Calculated properties

Q: What does r²SCAN + a Boltzmann-Landauer line model give for a polycrystalline C11b WSi2 interconnect line with a 1 nm nonconducting liner (trench twice as deep as wide, 295 K, diffuse walls, no grain boundaries) (remark: not checked against measurements; some of the line model's inputs missed their lab checks)?
A: The R/L (w_trench = 12 nm) is 2100 Ω/μm.

Task: estimate the r²SCAN + a Boltzmann-Landauer line model result for a polycrystalline bcc W interconnect line with a 1 nm nonconducting liner (trench twice as deep as wide, 295 K, diffuse walls, grain length a third of the conductor's width) (remark: not checked against measurements; some of the line model's inputs missed their lab checks).
Answer: R/L (w_trench = 12 nm) 2470 Ω/μm